Compound	Case	Functional	Remark	Result
CH4* -> CH3* + H* on IrSi(011) with Si termination, in the b < a < c setting	-	rev-vdW-DF2	not checked against measurements	reaction energy (each species adsorbed separately) -0.45 eV
Ru(0001) with a (2×2) overlayer of 0.25 ML O in hcp hollow sites	reaction Ru(tmm)(CO)3 → C7H5O3Ru* + H* (by C-H scission, on the surface's metal atoms; Ru(tmm)(CO)3 = tricarbonyl(trimethylenemethane)ruthenium), 1.01 nm² cell	RPBE//r²SCAN+rVV10	not checked against measurements	reaction energy (from the separated reactants to the adsorbed products, with the surface annealed) 0.69 eV